Calculated properties

Bi3Ga5O12 (space group Ia-3d) by r2SCAN + spin-orbit coupling => valence spin splitting 0.00 meV, valence spin splitting coefficient α 0.00 eV Å, conduction spin splitting 0.00 meV, conduction spin splitting coefficient α 0.00 eV Å
C5H5NIBr (space group P-1) by r2SCAN + spin-orbit coupling => valence spin splitting 0.00 meV, valence spin splitting coefficient α 0.00 eV Å, conduction spin splitting 0.00 meV, conduction spin splitting coefficient α 0.00 eV Å
MgGeF6 (space group P312) by r2SCAN + spin-orbit coupling => valence spin splitting 0.00 meV, conduction spin splitting 0.00 meV
Li2PbSiSe2S2 (space group C2) by r2SCAN + spin-orbit coupling => valence spin splitting 22 meV, valence spin splitting coefficient α 0.14 eV Å, conduction spin splitting 810 meV
Cs2LiAlBi2 (space group Ibam) by r2SCAN + spin-orbit coupling => valence spin splitting 0.00 meV, valence spin splitting coefficient α 0.00 eV Å, conduction spin splitting 0.00 meV, conduction spin splitting coefficient α 0.00 eV Å
RbAsO2 (space group Pbcm) by r2SCAN + spin-orbit coupling => valence spin splitting 0.00 meV, valence spin splitting coefficient α 0.00 eV Å, conduction spin splitting 0.00 meV, conduction spin splitting coefficient α 0.00 eV Å
CaNH (space group Pnma) by r2SCAN + spin-orbit coupling => valence spin splitting 0.00 meV, valence spin splitting coefficient α 0.00 eV Å, conduction spin splitting 0.00 meV, conduction spin splitting coefficient α 0.00 eV Å
zavaritskite (BiOF) (space group P4/nmm) by r2SCAN + spin-orbit coupling => valence spin splitting 0.00 meV, valence spin splitting coefficient α 0.00 eV Å, conduction spin splitting 0.00 meV, conduction spin splitting coefficient α 0.00 eV Å
RaZr(PO4)2 (space group C2/m) by r2SCAN + spin-orbit coupling => valence spin splitting 0.00 meV, valence spin splitting coefficient α 0.00 eV Å, conduction spin splitting 0.00 meV, conduction spin splitting coefficient α 0.00 eV Å
La2MoTe3O12 (space group Pnma) by r2SCAN + spin-orbit coupling => valence spin splitting 0.00 meV, valence spin splitting coefficient α 0.00 eV Å, conduction spin splitting 0.00 meV, conduction spin splitting coefficient α 0.00 eV Å
PNH2F2 (space group P2_1/c) by r2SCAN + spin-orbit coupling => valence spin splitting 0.00 meV, valence spin splitting coefficient α 0.00 eV Å, conduction spin splitting 0.00 meV, conduction spin splitting coefficient α 0.00 eV Å
C3H9IN6O (space group P-1) by r2SCAN + spin-orbit coupling => valence spin splitting 0.00 meV, valence spin splitting coefficient α 0.00 eV Å, conduction spin splitting 0.00 meV, conduction spin splitting coefficient α 0.00 eV Å
BaYCuTe2S (space group Cmcm) by r2SCAN + spin-orbit coupling => valence spin splitting 0.00 meV, valence spin splitting coefficient α 0.00 eV Å, conduction spin splitting 0.00 meV, conduction spin splitting coefficient α 0.00 eV Å
Sr2Bi2S5 (space group P-3m1) by r2SCAN + spin-orbit coupling => valence spin splitting 0.00 meV, valence spin splitting coefficient α 0.00 eV Å, conduction spin splitting 0.00 meV, conduction spin splitting coefficient α 0.00 eV Å
C5H18Cl3N5O3RuS (space group P21) by r2SCAN + spin-orbit coupling => valence spin splitting 2 meV, conduction spin splitting 2 meV
Ba2CdCl6 (space group P2_1/c) by r2SCAN + spin-orbit coupling => valence spin splitting 0.00 meV, valence spin splitting coefficient α 0.00 eV Å, conduction spin splitting 0.00 meV, conduction spin splitting coefficient α 0.00 eV Å